DFT results

Within PBEsol, a (100) slab of La₃PAs₂ (Immm) (film thickness 8.6 Å) is found to have an E_vac − E_VBM of 3.4 eV.
The (110) surface of Sr2Ta2O7 (C2/m) (5.6 Å film) was studied in r2SCAN, where its E_vac − E_VBM equals 6.6 eV.
Within HSEsol, a (010)-cut slab of Ga₃PAs₂ (~10 Å thick ({10-10} of the parent hexagonal lattice), outermost As replaced by Sb) is found to have an E_vac − E_VBM of 4.3 eV.
A (112̄0) slab of Pb₃CdSnS₅ (R3m) (film thickness 6.1 Å) was studied in r2SCAN, where its E_vac − E_VBM equals 4.5 eV.
Within optB88-vdW, the (10-11) surface of BaCa2P2 (P-3m1) (3.6 Å film) is found to have an E_vac − E_VBM of 3.2 eV.
Within HSE06, a (110) slab of Ba₂CdAsBi (Cmc2₁) (film thickness 13.7 Å) is found to have an E_vac − E_VBM of 2.8 eV.
Within HSEsol, the (010) surface of InGa2AsSb2 (Cm) (4.3 Å film) is found to have an E_vac − E_VBM of 5.4 eV.
A (101) slab of RbCaF₃ (P4/mbm) (film thickness 14.5 Å) was studied in r2SCAN+D3(BJ)-ATM, where its E_vac − E_VBM equals 7.9 eV.
A (001) slab of In₂S₂Se (C2/c) (film thickness 8.9 Å) was studied in TM, where its E_vac − E_VBM equals 6.4 eV.
Within PBEsol, a (010) slab of scotlandite (PbSO₃) (film thickness 10.6 Å) is found to have an E_vac − E_VBM of 6.1 eV.
A (100) slab of tetragonal BaO₂ (film thickness 3.8 Å) was studied in LDA, where its E_vac − E_VBM equals 3.9 eV.
A (100) slab of Pb₄SnSSe₄ (C2/m) (film thickness 12.3 Å) was studied in MS-PBEl, where its E_vac − E_VBM equals 4.6 eV.
Within LDA, the (11-20) surface of Sr2CN2F2 (P-3m1) (4.0 Å film) is found to have an E_vac − E_VBM of 4.9 eV.
Within BEEF-vdW, a (010) slab of ordered ZnSe₀.₂Te₀.₈ (Cm) (film thickness 6.4 Å) is found to have an E_vac − E_VBM of 5.5 eV.
A (100) slab of Cs₂SnBrI₃ (Immm) (film thickness 14.4 Å) was studied in r2SCAN, where its E_vac − E_VBM equals 4.6 eV.
A (110) slab of Cs₃IrH₆ (Fm3̄m) (film thickness 9.5 Å) was studied in LDA, where its E_vac − E_VBM equals 3.5 eV.
Within HISS, a (110) slab of ordered Sr₀.₇₅Ca₀.₂₅S (P4/mmm) (film thickness 8.8 Å) is found to have an E_vac − E_VBM of 5.5 eV.
A (001) slab of Sc₂InN₃ (Cmcm) (film thickness 9.1 Å) was studied in r2SCAN, where its E_vac − E_VBM equals 4.2 eV.
The (010) surface of MnCO3 (P2/c) (14.3 Å film) was studied in r2SCAN (remark: not the ground state), where its E_vac − E_VBM equals 5.6 eV.
Within HSE12, a (110) slab of Rb₃TaSe₂Po₂ (Fmm2) (film thickness 12.7 Å) is found to have an E_vac − E_VBM of 5.4 eV.
The (100) surface of GdCuS2 (P21/c) (12.5 Å film) was studied in HSE06, where its E_vac − E_VBM equals 5.0 eV.
Within TASK, a (010) slab of RhAsS (Pca2₁) (film thickness 5.8 Å) is found to have an E_vac − E_VBM of 4.9 eV.
A (110) slab of ordered Ga₀.₅In₀.₅As (Pmc2₁) (film thickness 7.2 Å) was studied in HSE06, where its E_vac − E_VBM equals 5.4 eV.
As_Se in a sheet of BiSeBr (1 out of 12) was studied in PBEsol (remark: doubtful), where its E_vac − E_VBM equals 6.0 eV.
A (010) slab of Cd₃Se₂Te (Imm2) (film thickness 19.8 Å) was studied in HISS, where its E_vac − E_VBM equals 6.1 eV.
Within HSE06+D3, a sheet of InGa5TeSe5 (Cm) (1 layer) (remark: doubtful) is found to have an E_vac − E_VBM of 6.1 eV.
A (010) slab of SrS₂ (C2/c) (film thickness 6.7 Å) was studied in optB88-vdW, where its E_vac − E_VBM equals 3.9 eV.
Within r2SCAN, a (010) slab of LuYO₄ (Cm) (film thickness 7.3 Å) is found to have an E_vac − E_VBM of 4.4 eV.
Within BEEF-vdW, a (100) slab of AcHO₂ (P2₁/m) (film thickness 13.0 Å) is found to have an E_vac − E_VBM of 4.8 eV.
Within optB88-vdW, a (110) slab of Sr₂ZnPAs (Cmc2₁) (film thickness 16.3 Å) is found to have an E_vac − E_VBM of 3.0 eV.
A sheet of SbSeCl (R-3m) (3 layers) was studied in r2SCAN+D3(BJ) (remark: doubtful), where its E_vac − E_VBM equals 6.5 eV.
A (010) slab of Cs₂BaCd₂O₄ (C2/m) (film thickness 7.9 Å) was studied in LDA, where its E_vac − E_VBM equals 3.6 eV.